hydroxylated hexagonal La2O3(0001), with 10.0 OH per nm², S atom (in SH; bonded to H, and to 2 La of the surface; accepting an H bond from O) of the adsorbed product of the step OH* + H2S → SH* + H2O, coverage 0.83 per nm² | r2SCAN ΔSCF on r2SCAN+rVV10 geometries (remark: its lab check passed, but had no case like this; one of several forms of this termination; the surface is metastable, as it has a lower form; the product may have lower forms; a little less sure, as it converged slowly) | S 2p3/2 binding energy (referenced to the vacuum level of the adsorbate-free surface, calibrated to one measured line): 165.32 eV
B/Ru(10-11), most favorable site, 1.5 B atoms nm⁻² | rev-vdW-DF2 | largest atomic displacement in the host lattice: 0.09 Å | energy cost of distorting the host lattice: 0.17 eV
amorphous Ga2O3, O atom (bonded to 3 Ga; 2.74 Å from the defect) at an O vacancy (charge +2; the missing O was bonded to 3 Ga; nearest metals Ga at 2.1 Å, Ga at 2.2 Å, Ga at 3.0 Å, Ga at 3.1 Å and Ga at 3.3 Å) | LAK on r2SCAN geometries (remark: such values missed their lab check; a learned potential made the glass) | C_Q(¹⁷O): 3.91 MHz
Sn_2/F-TiN(111) (full F layer on the next N sites), most stable configuration found, no reaction with the surface | PBEsol (remark: the same calculation in r2SCAN+rVV10 missed its lab check; the program warned about an electronic state; an idealized termination) | mean adsorption energy per atom relative to free atoms (positive = exothermic): 1.46 eV
sapphire (Al2O3), Zr–Hf complex (Zr_{Al}–Hf_{Al}), charge +1, spin 1/2, about C3 symmetry, nucleus: O with 3 Al at 1.85 to 2.01 Å and 1 Hf at 2.00 Å, 4.04 Å from the atom with the most spin, mean of 3 alike | DD-PBE0 on HSE06 geometries (remark: the sign means little, as η is near 1) | oxygen-17 quadrupole coupling constant (QCC): 2.30 MHz
zinc blende ZnO with Li on 4.17% of the cation sites and B on 4.17% of the cation sites, stress-free, one quasi-random Zn44Li2B2O48 cell | HSE06 on r2SCAN+rVV10 geometries (remark: this method missed its lab check) | computed electronic band gap (counting any defect levels): 2.44 eV
upward diffusion of subsurface phosphorus at the Si/Ti-terminated (0001) facet of Ti5Si3, 2.1 P atoms/nm², from the most stable subsurface site within 2.15 Å of the surface to the most stable surface site | BEEF-vdW on rescaled rev-vdW-DF2 geometries (remark: not checked against measurements) | E_a (overall, without ZPE): 2.74 eV
AuAl2 [No. 225], Ar interstitial, energetically preferred site, Ar with 8 Al and 6 Au neighbors | r2SCAN | closest Ar-Al contact: 2.77 Å | closest Ar-Au contact: 3.07 Å | separation of the argon atom from the closest ideal Ar-neighboring aluminum lattice site: 2.60 Å
amorphous gallium zinc oxide with an atomic Ga:Zn ratio of 5:1, O atom (bonded to 1 Ga and 2 Zn; 3.57 Å from the defect) at an O vacancy (charge +2; the missing O was bonded to 2 Ga and 1 Zn; nearest metals Ga at 2.0 Å, Ga at 2.1 Å, Zn at 2.5 Å, Ga at 3.6 Å and Zn at 3.7 Å) | r2SCAN (remark: such values missed their lab check; a learned potential made the glass) | C_Q(¹⁷O): 5.12 MHz | EFG asymmetry parameter η: 0.40
a-InGaZnO4 cooled at a rate of 3 × 10¹² K/s, Ga atom (bonded to 4 O; 3.11 Å from the defect) at interstitial H (charge -1; as H on metal; nearest metals In at 1.8 Å, Zn at 2.5 Å, Ga at 2.9 Å, In at 3.1 Å and Ga at 3.1 Å) | r2SCAN (remark: such values missed their lab check; a learned potential made the glass; usually not the lowest form at this charge; includes a lasting rearrangement of the glass; the sign means little, as η is near 1) | nuclear quadrupole coupling constant C_Q of ⁷¹Ga: -13.1 MHz | EFG asymmetry parameter η: 0.95
unpassivated Si0.5Ge0.5(100), p(2×2) buckled-dimer reconstruction, etch step XeF2(g) → F (on 1 Si) + XeF (on 1 Ge) (XeF2 breaking its Xe-F bond), A_cell = 1.22 nm² | r2SCAN+rVV10 (remark: its k-points omit Γ, so the gap may be too wide; one random arrangement of the alloy) | computed band gap of the thin slab before the reaction step, including surface states: 0.57 eV | computed E_g of the thin slab with adsorbed products, surface states included: 0.68 eV
amorphous indium zinc oxide with an atomic In:Zn ratio of 5:1, O atom (bonded to 3 In and 1 Zn; 3.83 Å from the defect) at interstitial H (charge +1; as a hydroxyl; nearest metals In at 2.5 Å, In at 2.6 Å, In at 2.7 Å, In at 2.8 Å and In at 3.2 Å) | r2SCAN (remark: not checked against measurements; a learned potential made the glass; without the cell's charged background, about 0.2 eV higher per unit of positive charge; with the core hole its sign may differ) | O 1s binding energy shift in the initial-state approximation, relative to the O mean in the pristine film: -0.08 eV | initial-state O 1s core-level binding energy shift relative to the same atom in the defect-free structure: 0.12 eV
CaF2 [No. 225], Be atom occupying a Ca lattice site | HSE06 (remark: this charge state isn't settled) | closest beryllium–fluorine distance, charge state +3: 1.54 Å | off-centre displacement of the Be atom at charge +3: 0.86 Å | closest beryllium–fluorine distance, charge state +1: 1.54 Å | off-centre displacement of the Be atom at charge +1: 0.92 Å | closest beryllium–fluorine distance, charge state 0: 1.56 Å | off-centre displacement of the Be atom at charge 0: 1.04 Å
Ni/Cu(111) (single adatom, B step, triangular microfacet) | transition-state theory on RPBE with r2SCAN+rVV10's prefactor (remark: the same calculation in r2SCAN+rVV10 missed its lab check on barriers) | hop frequency per pathway along the bottom of the step at 25 °C: 6.6e+06 s⁻¹ | hop frequency per pathway along the bottom of the step at 100 °C: 8.9e+07 s⁻¹ | hop frequency per pathway along the bottom of the step at 250 °C: 1.7e+09 s⁻¹ | hop frequency per pathway along the bottom of the step at 400 °C: 8.7e+09 s⁻¹
Ga7AlAs8 [No. 216], Hf atom occupying an Al lattice site, atomically ordered alloy | DD-RSH-CAM (remark: this method missed its lab check) | highest stable charge state: 1 e | lower limit of the stable charge states: 0.00 e
fcc Ni, vacancy–In complex (V_{Ni}–In_{Ni}), ground-state configuration along the migration path | PBEsol (remark: the same calculation in RPBE missed its lab check) | lowest principal elastic dipole moment (positive sign: defect expands the lattice): 3.0 eV | intermediate principal elastic dipole component (sign convention: positive = expansive): 7.2 eV | elastic dipole tensor, max. principal value (> 0 for expansion): 8.5 eV